At the r²SCAN level, phosphorus on the sulfur site (P_S) in rocksalt ScS (Fm-3m) (on 1 of 16 sublattice sites) shows an energy of substitution of 0.41 eV.
According to r²SCAN, F substituting for N (site 3 of 3) in Zr6CN3 (R3) (1 in 9) has an energy of substitution of -0.61 eV.
According to PBE+D3(BJ), bromine on the sulfur site (Br_S) in Zn2SSe (Pmn2_1) (on 1 of 8 sublattice sites) (remark: doubtful: it includes the strain energy of another functional's geometry) has an energy of substitution of 1.83 eV.
According to PBEsol, tin on the aluminum site (Sn_Al) (next to 1 As and 3 Sb) in Al3Sb2As (P3m1) (on 1 of 12 sublattice sites) has an energy of substitution of 0.99 eV.
At the PET-MAD-S 1.6 (machine-learned potential) level, N substituting for C (site 2 of 2) in Si2CGe (P3m1) (1 in 8) shows an energy of substitution of 0.27 eV.
At the PBE level, phosphorus on the sulfur site (P_S) (site 2 of 5) in a sheet of Hf2Zr3S10 (on 1 of 20 sublattice sites) shows an energy of substitution of 2.69 eV.
According to PET-OMat-S (machine-learned potential), Ti substituting for Ta in Ta (Im-3m) (1 in 32) has an energy of substitution of 0.18 eV.
According to r²SCAN, germanium on the nitrogen site (Ge_N) (next to 1 Al and 5 Sc) in Sc3AlN4 (Cmmm) (on 1 of 16 sublattice sites) has an energy of substitution of 8.03 eV.
At the PBEsol level, phosphorus on the sulfur site (P_S) in galena (PbS) (Fm-3m) (on 1 of 16 sublattice sites) (remark: doubtful: it includes the strain energy of another functional's geometry) shows an energy of substitution of 2.07 eV.
At the r²SCAN level, Ge substituting for Al (next to 8 Al and 4 Ga) in GaAl (Pm) (1 in 16) shows an energy of substitution of 0.53 eV.
According to r²SCAN, Se substituting for Br in Be2YN2Br (P-6m2) (1 in 4) has an energy of substitution of 1.01 eV.
According to r²SCAN+D3(BJ), sulfur on the selenium site (S_Se) (next to 3 Hf) in HfTaSe4 (P-3m1) (on 1 of 16 sublattice sites) has an energy of substitution of -0.56 eV.
At the MACE-MPA-0 (machine-learned potential) level, germanium on the gallium site (Ge_Ga) in AlGa3Sb4 (P-43m) (on 1 of 12 sublattice sites) shows an energy of substitution of 0.81 eV.
According to PET-OMAD-S (machine-learned potential), arsenic on the silicon site (As_Si) (next to 2 Si and 4 Ti) in HfTi3Si8 (C2) (on 1 of 24 sublattice sites) has an energy of substitution of 0.54 eV.
According to PET-OMat-S (machine-learned potential), phosphorus on the carbon site (P_C) in HfZrC2 (R-3m) (on 1 of 14 sublattice sites) has an energy of substitution of 0.16 eV.
According to PBEsol, nitrogen on the oxygen site (N_O) in MgZnO2 (R-3m) (on 1 of 14 sublattice sites) has an energy of substitution of 5.11 eV.